First-principles data

PBEsol at r2SCAN's lattice predicts that a Ba substitutional on Hf paired with a Si substitutional on Hf in monoclinic HfO2 (P21/c) (C1-symmetric defect with net charge -2) has a mean distance from Si to 2 O neighbours (for the defect's Si) of 1.672 Å.